First-principles data

Compound	Space group	Case	Functional	Remark	Result	expt.
ordered Hf0.5Zr0.5O2	-	migration of the Li interstitial, ordered ferroelectric, q=+1	r²SCAN	this method missed its lab check	migration barrier (along [1 0 0]) 1.18 eV	-
Ni0.75Mn0.25WO4	P2/c	random alloy	r²SCAN+U	-	volume 10.9 Å³/atom	-
NbAs	I4_1md	dilute La solute	r²SCAN	it replaces Nb; with a chemical potential of -1.35 eV for the replaced atom	heat of solution from its element 0.39 eV	-
HfTiN	Cmmm	(100) surface plane, Ti-terminated, with Hf2N2 beneath	r²SCAN	-	surface energy 2.22 J/m2	-
beta-Ga2O3	C2/m	N on O's site next to Zn on Ga's site	HSE	N_O–Zn_Ga(+6) is lower with its parts further apart; N_O–Zn_Ga(+6) may not be converged; shallow levels aren't counted	highest stable charge 6 e	-
Sc2ZrO	P6_3/mmc	-	r²SCAN	-	magnetic moment 0.00 μB/atom	-
TlLuSe2	R-3m	(01-12) surface plane, Se-terminated, with TlLu beneath, from the bulk band edges	r²SCAN+rVV10	-	ionization potential 5.16 eV	-
ordered In0.125Ga0.875N	Cm	vacancy on the In sublattice	r²SCAN with HSE06 band edges	-	transition level above valence band (0/-1) 1.57 eV; transition level below conduction band (0/-1) 1.12 eV; transition level above valence band (-2/-3) 2.52 eV; transition level below conduction band (-2/-3) 0.17 eV	-
Sr2Hf3O8	C2/m	vacancy on the Hf sublattice, Wyck. 4h, x/a = 0, y/b = 0.26, z/c = 0.5, allowed chemical potentials that minimize the defect's E_f	r²SCAN with HSE06 band edges	further charges may be stable	formation energy with Fermi level in mid gap 2.79 eV	-
Pd5AlGe	P4/mmm	(100) surface plane, terminated by half a plane of Pd2Al, with Pd3Ge beneath	r²SCAN	-	tensile surface stress averaged over directions 0.7 N/m	-
Bi2MnTe4	R-3m	(0001) surface, ending in Te over Bi, from the bulk band edges	r²SCAN+rVV10	-	electron affinity 4.03 eV	-
TiCoAs	Pnma	(100) surface plane, Ti-terminated, with Co beneath	r²SCAN	-	tensile surface stress averaged over directions -3.4 N/m	-
Rb2O2	Immm	(011) surface plane, Rb-terminated, with O beneath	r²SCAN	The ionisation energy lies outside the usual range, so it may be wrong	outer atoms move out from slab middle (Rb) 0.02 Å	-
AgScP2S6	P-31c	H interstitial, in the growth limit that most favours this defect	r²SCAN+rVV10 with HSE06 band edges	-	formation energy with Fermi level in mid gap 1.55 eV	-
La6Sn2Si	Amm2	(010) surface plane, La-terminated, with Sn beneath	r²SCAN	-	tensile surface stress averaged over directions 0.5 N/m	-
Ca3Fe3SbSi2O14	P321	(10-10) surface, ending in O over Ca	r²SCAN+U	-	outer atoms move out from slab middle (O) -0.12 Å	-
Ag3PS4	Pmn2_1	N substituting for S, Wyckoff site 2a, x = 0, y = 0.08, z = 0.6	r²SCAN with HSE06 band edges	-	transition level above valence band (+1/0) 0.04 eV; transition level below conduction band (+1/0) 2.20 eV; transition level above valence band (0/-1) 0.04 eV; transition level below conduction band (0/-1) 2.20 eV	-
Mg2HgSe3	Cc	(33-1) surface, ending in Mg2HgSe3 over Mg2HgSe3	r²SCAN+rVV10	-	mean surface energy 0.51 J/m²; mean tensile surface stress averaged over directions 0.2 N/m	-
Y0.5Gd1.5O3	Ia-3	random alloy	r²SCAN	-	volume 15.5 Å³/atom	-
InGaZnO4	P2/m	migration of the Sb interstitial, ordered crystalline, q=+5	HSE	In r2SCAN a form with the displaced host atom further from the guest, or the host further rearranged, lies up to 0.8 eV below the lowest compact form; The lowest form's or the saddle's largest moves, in the smaller cell and then in HSE06, add up to over 0.8 Å, so HSE06's value is less sure	migration barrier (along [0 1 0]) 2.08 eV	-
Cs3CdCl5	I4/mcm	(110) surface plane, Cs2Cl2-terminated, with CsCl2 beneath, from the bulk band edges	r²SCAN+rVV10	-	electron affinity 2.16 eV	-
BaBi2O4	C2/m	Cl substituting for O, 4i site at (0.34, 0, 0.58), under the growth conditions most favorable for the defect	r²SCAN+rVV10 with HSE06 band edges	further charges may be stable	formation energy with Fermi level at valence band top (charge +1) -0.89 eV; formation energy with Fermi level at valence band top (charge 0) 2.80 eV	-
ZB InAs	-	Mn substituting for In	r²SCAN+rVV10 with HSE06 band edges	-	transition level above valence band (0/-1) 0.16 eV; transition level below conduction band (0/-1) 0.27 eV	InAs (F-43m): defect level above the valence band = 17 meV (for Mn, acceptor, InMnAs alloy film, lowered by acceptor concentration of 1.5e18 cm-3), defect level above the valence band = 23 meV (for Mn, acceptor, InMnAs alloy film, acceptor concentration up to 1.0e18 cm-3)
alpha-GaN	-	Ga self-interstitial adjacent to As substituting for N	HSE	-	metastable transition level above valence band (+3/+2) 2.18 eV; metastable transition level below conduction band (+3/+2) 1.01 eV; metastable transition level above valence band (+2/+1) 1.81 eV; metastable transition level below conduction band (+2/+1) 1.39 eV	-
CdBeS2	I-42d	In substituting for Cd, in the growth limit that most favours this defect	r²SCAN with HSE06 band edges	-	formation energy with Fermi level at valence band top (charge +1) -1.70 eV; formation energy with Fermi level at valence band top (charge -1) 4.33 eV	-
ordered ZnSe0.5S0.5	R3m	N substituting for S, in the growth limit that most favours this defect	r²SCAN with HSE06 band edges	-	formation energy with Fermi level in mid gap 1.52 eV	-
Bi6SnSe10	R-3m	(0001) surface plane, Se-terminated, with Bi, Se, Bi, Se, Se, Bi, Se and Sn beneath	r²SCAN+rVV10	-	outer atoms move out from slab middle (Se) 0.00 Å	-
defect chalcopyrite CdAl2Te4	I-4	Si on Al's site, site 2b at 0 0 0.5	r²SCAN+rVV10 with HSE06 band edges	-	transition level above valence band (+1/0) 1.76 eV; transition level below conduction band (+1/0) 0.81 eV; transition level above valence band (0/-1) 1.97 eV; transition level below conduction band (0/-1) 0.60 eV	-
TiNb5Ir2	P-4m2	(110) surface, ending in 2 Nb over 2 Ir and, on the other side, ending in TiNb over 2 Nb	r²SCAN	-	mean surface energy 2.88 J/m²; mean tensile surface stress averaged over directions 2.2 N/m	-
Mg2V4O9	C2/c	(001) surface plane, Mg-terminated, with 3 O beneath and, on the other side, V-terminated, with 3 O and V beneath	r²SCAN	-	mean surface energy 1.29 J/m²; mean tensile surface stress averaged over directions -2.2 N/m	-
Ca2NiRuO6	C2/m	(31-1) surface, ending in half a plane of O over half a plane of O and O	r²SCAN	-	moment within spheres of topmost atoms (Ru) 0.75 μB; moment within spheres of topmost atoms (Ni) 1.47 μB	-
Nb2RhS6	C2/m	-	r²SCAN+rVV10	-	exfoliation energy 23.5 meV/Å²; exfoliation energy 76 meV/atom; layer states at Fermi level 0.21 per eV per atom; layer work function 6.14 eV; layer thickness between outermost nuclei 3.66 Å	-